formula	symmetry	system	functional	work function [eV]
Sn2Ni2Sm	P21/m, no. 11	(1 0 2) surface, ISPIN = 1	r²SCAN	4.09
Sn2Pb2La5	Cmce, no. 64	(2 0 1) surface	r²SCAN+rVV10	3.47
NiPrSb	P63/mmc, no. 194	(10-12) surface, ISPIN = 1	r²SCAN	3.23
In2SbSe	P4/mmm, no. 123	(2 1 0) surface	r²SCAN	4.42
Sn3LiTe4	Cmmm, no. 65	(1 1 0) surface	r²SCAN+rVV10	4.17
Pd3SrO4	Pm-3n, no. 223	(1 0 0) surface	r²SCAN	3.35
BiIn2Se	I41/amd, no. 141	(1 0 0) surface	r²SCAN+rVV10	4.20
GaPtZr	Pnma, no. 62	(1 1 2) surface	r²SCAN	4.29
Y6GeS4	Cmcm, no. 63	(0 0 1) surface	r²SCAN+rVV10	3.27
Ni2ZrGe	P63/mmc	(10-13) surface	r²SCAN	4.03
Sc3SbTe2	R-3m, no. 166	(01-15) surface	GGA-PBEsol	3.10
Pd2AgBi	Fm-3m	(110) surface	r²SCAN	4.50
L12 ScAl3	Pm-3m	(111) surface	LDA	4.50
Cr3Si-type trimolybdenum silicide	-	(1 1 1) surface	r²SCAN	4.13
Hf2Ti3Ge4	Pnma	(120) surface	r²SCAN	4.01
AuReTa6	Pm-3, no. 200	(2 1 0) surface	r²SCAN+rVV10	4.38
Ta4Ir	I4/m	(310) surface	r²SCAN	4.61
Zn3Ni4Mn	R-3m, no. 166	(01-18) surface	r²SCAN	4.70
CdTi2N	P63/mmc, no. 194	(10-10) surface	r²SCAN	3.98
B2 ScZn	Pm-3m	(110) surface	r²SCAN+rVV10	3.99
CuNb2Si2	P4/mbm, no. 127	(2 1 0) surface	r²SCAN	3.86
FeScGe	P-62m, no. 189	(10-10) surface	r²SCAN	3.14
Cu3PtMg2	R-3m, no. 166	(01-12) surface	r²SCAN	4.05
Ru2YSiC	Cmcm, no. 63	(0 0 1) surface	r²SCAN	3.27
MgB	Cmcm, no. 63	(0 1 0) surface	r²SCAN	3.73
TlNi6Y12	Im-3, no. 204	(1 1 1) surface	r²SCAN	3.33
LaZn11	I41/amd	(110) surface	r²SCAN	3.82
Nb2VC2	C2/m	(010) surface	r²SCAN	4.14
AlLaSr	P63/mmc, no. 194	(10-12) surface	r²SCAN	2.86
ErNiGeSi2	Cmmm	(101) surface, no spin	r²SCAN	4.05
PdZr5Sb3	P63/mcm, no. 193	(11-20) surface	r²SCAN	3.72
La5Ge3	P63/mcm, no. 193	(10-11) surface	GGA-PBEsol	2.85